Computed values

Compound  System  Theory  Remark  a_iso(²⁷Al) [MHz]  ²⁷Al dipolar hyperfine coupling b (A∥ = a_iso + 2b) [MHz]
w-aluminum nitride  hafnium-zirconium pair (Hf_Al–Zr_Al), charge -1, spin 1/2, about Cs symmetry, nucleus: Al with 4 N at 1.80 to 1.92 Å, 3.22 Å from the atom with the most spin, mean of 2 alike  HSE06  the isotropic part lacks core polarization  25.1  1.45
corundum (aluminum oxide)  calcium replacing aluminum (Ca_Al), charge +2, spin 3/2, about C3 symmetry, nucleus: Al with 6 O at 1.82 to 1.99 Å, 3.25 Å from the atom with the most spin, mean of 3 alike  r2SCAN on HSE06 geometries  the ground state is unsure; the isotropic part lacks core polarization  -4.14  0.23